Computed values

r2SCAN+D4 gives LuOCl (lutetium oxychloride) [R$\bar{3}$m, No. 166] a calculated excess of a free layer's least direct gap over its band gap of 0.45 eV, a depth of a free layer's highest filled level below the vacuum's of 8.22 eV, a step in the vacuum level across a free layer of 0.00 eV, a calculated excess of a free layer's band gap over the crystal's of 0.11 eV and a net moment of a free layer of 0 μB per nm².
r2SCAN+rVV10 predicts that TlLaBr6 [R3] has a calculated excess of a free layer's least direct gap over its band gap of 0.04 eV, a depth of a free layer's highest filled level below the vacuum's of 7.80 eV, a step in the vacuum level across a free layer of 0.00 eV, a calculated excess of a free layer's band gap over the crystal's of 0.19 eV and a net moment of a free layer of 0 μB per nm².
optB86b-vdW gives ordered Sn$_{0.5}$Ge$_{0.5}$S [Pmc2$_{1}$, No. 26] a calculated excess of a free layer's least direct gap over its band gap of 0.26 eV, a depth of a free layer's highest filled level below the vacuum's of 5.29 eV, a step in the vacuum level across a free layer of 0.35 eV, a calculated excess of a free layer's band gap over the crystal's of 1.60 eV and a net moment of a free layer of 0 μB per nm².
r2SCAN+rVV10 gives ZrBrCl [P-3m1] a calculated excess of a free layer's least direct gap over its band gap of 0.61 eV, a depth of a free layer's highest filled level below the vacuum's of 4.04 eV, a step in the vacuum level across a free layer of 0.36 eV, a calculated excess of a free layer's band gap over the crystal's of 0.52 eV and a net moment of a free layer of 0 μB per nm².
r2SCAN+rVV10 predicts that Be(NH$_{2}$)Br [P222$_{1}$, No. 17] has a calculated excess of a free layer's least direct gap over its band gap of 0.00 eV, a depth of a free layer's highest filled level below the vacuum's of 6.97 eV, a step in the vacuum level across a free layer of 0.00 eV, a calculated excess of a free layer's band gap over the crystal's of 0.52 eV and a net moment of a free layer of 0 μB per nm².
rev-vdW-DF2 gives InOBr (indium oxybromide) [Pmmn, No. 59] a calculated excess of a free layer's least direct gap over its band gap of 0.11 eV, a depth of a free layer's highest filled level below the vacuum's of 7.30 eV, a step in the vacuum level across a free layer of 0.00 eV, a calculated excess of a free layer's band gap over the crystal's of 0.34 eV and a net moment of a free layer of 0 μB per nm².
r2SCAN+rVV10 predicts that VNBr2 [C2/m] (orbitals: Br N V) has a calculated excess of a free layer's least direct gap over its band gap of 0.05 eV, a depth of a free layer's highest filled level below the vacuum's of 6.11 eV, a step in the vacuum level across a free layer of 0.00 eV, a calculated excess of a free layer's band gap over the crystal's of 0.04 eV and a net moment of a free layer of 0 μB per nm².
vdW-DF-cx gives CdInS$_{2}$Cl [P3m1, No. 156] a calculated excess of a free layer's least direct gap over its band gap of 0.25 eV, a depth of a free layer's highest filled level below the vacuum's of 6.91 eV, a step in the vacuum level across a free layer of 0.13 eV, a calculated excess of a free layer's band gap over the crystal's of 0.15 eV and a net moment of a free layer of 0 μB per nm².
rev-vdW-DF2 predicts that CsNaBaO$_{2}$ [P$\bar{3}$m1, No. 164] has a calculated excess of a free layer's least direct gap over its band gap of 0.20 eV, a depth of a free layer's highest filled level below the vacuum's of 2.07 eV, a step in the vacuum level across a free layer of 0.00 eV, a calculated excess of a free layer's band gap over the crystal's of -0.88 eV and a net moment of a free layer of 0 μB per nm².
r2SCAN+D4 predicts that Ge$_{2}$HS$_{4}$Cl [P1, No. 1] has a calculated excess of a free layer's least direct gap over its band gap of 0.00 eV, a depth of a free layer's highest filled level below the vacuum's of 6.78 eV, a step in the vacuum level across a free layer of 0.85 eV, a calculated excess of a free layer's band gap over the crystal's of 0.32 eV and a net moment of a free layer of 0 μB per nm².
r2SCAN+rVV10 gives TlOBr [R$\bar{3}$m, No. 166] (orbitals: Br O Tl) a calculated excess of a free layer's least direct gap over its band gap of 0.00 eV, a depth of a free layer's highest filled level below the vacuum's of 7.38 eV, a step in the vacuum level across a free layer of 0.00 eV, a calculated excess of a free layer's band gap over the crystal's of 0.48 eV and a net moment of a free layer of 0 μB per nm².
r2SCAN+D4 predicts that SbAsO$_{3}$ [P2$_{1}$/c, No. 14] (orbitals: As O Sb) has a calculated excess of a free layer's least direct gap over its band gap of 0.16 eV, a depth of a free layer's highest filled level below the vacuum's of 5.79 eV, a step in the vacuum level across a free layer of 0.00 eV, a calculated excess of a free layer's band gap over the crystal's of 0.64 eV and a net moment of a free layer of 0 μB per nm².
rev-vdW-DF2 gives alpha-sodium hydroxide [Cmcm, No. 63] a calculated excess of a free layer's least direct gap over its band gap of 0.00 eV, a depth of a free layer's highest filled level below the vacuum's of 4.29 eV, a step in the vacuum level across a free layer of 0.00 eV, a calculated excess of a free layer's band gap over the crystal's of -0.40 eV and a net moment of a free layer of 0 μB per nm².
vdW-DF-cx predicts that Bi$_{2}$Ge$_{2}$Te$_{5}$ [P3m1, No. 156] has a calculated excess of a free layer's least direct gap over its band gap of 0.15 eV, a depth of a free layer's highest filled level below the vacuum's of 4.77 eV, a step in the vacuum level across a free layer of 0.90 eV, a calculated excess of a free layer's band gap over the crystal's of -0.05 eV and a net moment of a free layer of 0 μB per nm².
r2SCAN+rVV10 gives RaPbF4 [P4/nmm] a calculated excess of a free layer's least direct gap over its band gap of 0.50 eV, a depth of a free layer's highest filled level below the vacuum's of 5.91 eV, a step in the vacuum level across a free layer of 0.00 eV, a calculated excess of a free layer's band gap over the crystal's of 0.60 eV and a net moment of a free layer of 0 μB per nm².
r2SCAN+rVV10 predicts that SbAsP$_{2}$Se$_{6}$ [P1, No. 1] has a calculated excess of a free layer's least direct gap over its band gap of 0.19 eV, a depth of a free layer's highest filled level below the vacuum's of 5.64 eV, a step in the vacuum level across a free layer of 0.17 eV, a calculated excess of a free layer's band gap over the crystal's of 1.19 eV and a net moment of a free layer of 0 μB per nm².
vdW-DF3-opt2 predicts that LiCdI$_{3}$ [P3m1, No. 156] has a calculated excess of a free layer's least direct gap over its band gap of 0.23 eV, a depth of a free layer's highest filled level below the vacuum's of 6.30 eV, a step in the vacuum level across a free layer of 1.43 eV, a calculated excess of a free layer's band gap over the crystal's of -0.23 eV and a net moment of a free layer of 0 μB per nm².
r2SCAN+rVV10 predicts that rhombohedral CrCl3 [R-3] has a calculated excess of a free layer's least direct gap over its band gap of 0.03 eV, a depth of a free layer's highest filled level below the vacuum's of 7.41 eV, a step in the vacuum level across a free layer of 0.00 eV, a calculated excess of a free layer's band gap over the crystal's of 0.17 eV and a net moment of a free layer of 19.5 μB per nm².
r2SCAN+rVV10 predicts that Ac$_{2}$GeBr$_{2}$ [R$\bar{3}$m, No. 166] has a calculated excess of a free layer's least direct gap over its band gap of 0.00 eV, a depth of a free layer's highest filled level below the vacuum's of 4.71 eV, a step in the vacuum level across a free layer of 0.00 eV, a calculated excess of a free layer's band gap over the crystal's of 0.08 eV and a net moment of a free layer of 0 μB per nm².
r2SCAN+rVV10 gives ZrIBr [R$\bar{3}$m, No. 166] a calculated excess of a free layer's least direct gap over its band gap of 0.60 eV, a depth of a free layer's highest filled level below the vacuum's of 3.76 eV, a step in the vacuum level across a free layer of 0.42 eV, a calculated excess of a free layer's band gap over the crystal's of 0.64 eV and a net moment of a free layer of 0 μB per nm².
optB86b-vdW gives ZrBr$_{2}$ (zirconium dibromide) [R3m, No. 160] a calculated excess of a free layer's least direct gap over its band gap of 0.68 eV, a depth of a free layer's highest filled level below the vacuum's of 3.86 eV, a step in the vacuum level across a free layer of 0.00 eV, a calculated excess of a free layer's band gap over the crystal's of 0.21 eV and a net moment of a free layer of 0 μB per nm².
rev-vdW-DF2 predicts that Bi$_{2}$Po$_{3}$ [R$\bar{3}$m, No. 166] has a calculated excess of a free layer's least direct gap over its band gap of 0.11 eV, a depth of a free layer's highest filled level below the vacuum's of 5.10 eV, a step in the vacuum level across a free layer of 0.00 eV, a calculated excess of a free layer's band gap over the crystal's of 0.48 eV and a net moment of a free layer of 0 μB per nm².
r2SCAN+rVV10 gives Nb$_{2}$O$_{2}$BrF$_{5}$ [P1, No. 1] a calculated excess of a free layer's least direct gap over its band gap of 0.06 eV, a depth of a free layer's highest filled level below the vacuum's of 8.42 eV, a step in the vacuum level across a free layer of 0.09 eV, a calculated excess of a free layer's band gap over the crystal's of 0.12 eV and a net moment of a free layer of 0 μB per nm².
rev-vdW-DF2 predicts that rhombohedral antimony telluride [R$\bar{3}$m, No. 166] has a calculated excess of a free layer's least direct gap over its band gap of 0.13 eV, a depth of a free layer's highest filled level below the vacuum's of 5.17 eV, a step in the vacuum level across a free layer of 0.00 eV, a calculated excess of a free layer's band gap over the crystal's of 0.72 eV and a net moment of a free layer of 0 μB per nm².
r2SCAN+rVV10 predicts that Y$_{2}$CI$_{2}$ [R$\bar{3}$m, No. 166] has a calculated excess of a free layer's least direct gap over its band gap of 0.34 eV, a depth of a free layer's highest filled level below the vacuum's of 5.36 eV, a step in the vacuum level across a free layer of 0.00 eV, a calculated excess of a free layer's band gap over the crystal's of 0.05 eV and a net moment of a free layer of 0 μB per nm².
r2SCAN+D4 gives W$_{3}$Te$_{2}$S$_{4}$ [Cm, No. 8] a calculated excess of a free layer's least direct gap over its band gap of 0.09 eV, a depth of a free layer's highest filled level below the vacuum's of 5.38 eV, a step in the vacuum level across a free layer of 1.19 eV, a calculated excess of a free layer's band gap over the crystal's of 0.70 eV and a net moment of a free layer of 0 μB per nm².
optB86b-vdW gives AgP$_{3}$Se$_{6}$ [R3, No. 146] a calculated excess of a free layer's least direct gap over its band gap of 0.11 eV, a depth of a free layer's highest filled level below the vacuum's of 5.52 eV, a step in the vacuum level across a free layer of 0.00 eV, a calculated excess of a free layer's band gap over the crystal's of 0.36 eV and a net moment of a free layer of 0 μB per nm².
rev-vdW-DF2 predicts that CsRbO [R$\bar{3}$m, No. 166] has a calculated excess of a free layer's least direct gap over its band gap of 0.35 eV, a depth of a free layer's highest filled level below the vacuum's of 2.00 eV, a step in the vacuum level across a free layer of 0.34 eV, a calculated excess of a free layer's band gap over the crystal's of -0.53 eV and a net moment of a free layer of 0 μB per nm².
r2SCAN+D4 predicts that 2H-molybdenum diselenide has a calculated excess of a free layer's least direct gap over its band gap of 0.00 eV, a depth of a free layer's highest filled level below the vacuum's of 5.55 eV, a step in the vacuum level across a free layer of 0.00 eV, a calculated excess of a free layer's band gap over the crystal's of 0.56 eV and a net moment of a free layer of 0 μB per nm².
r2SCAN+rVV10 gives BeGeF$_{4}$ [P2$_{1}$, No. 4] a calculated excess of a free layer's least direct gap over its band gap of 0.31 eV, a depth of a free layer's highest filled level below the vacuum's of 8.14 eV, a step in the vacuum level across a free layer of 0.00 eV, a calculated excess of a free layer's band gap over the crystal's of -0.31 eV and a net moment of a free layer of 0 μB per nm².
r2SCAN+rVV10 predicts that LiHSO4 [P1] has a calculated excess of a free layer's least direct gap over its band gap of 0.38 eV, a depth of a free layer's highest filled level below the vacuum's of 8.12 eV, a step in the vacuum level across a free layer of 0.75 eV, a calculated excess of a free layer's band gap over the crystal's of 0.26 eV and a net moment of a free layer of 0 μB per nm².
r2SCAN+D3 predicts that Ta$_{3}$SeI$_{7}$ [P3m1, No. 156] has a calculated excess of a free layer's least direct gap over its band gap of 0.00 eV, a depth of a free layer's highest filled level below the vacuum's of 5.11 eV, a step in the vacuum level across a free layer of 0.92 eV, a calculated excess of a free layer's band gap over the crystal's of 0.18 eV and a net moment of a free layer of 0 μB per nm².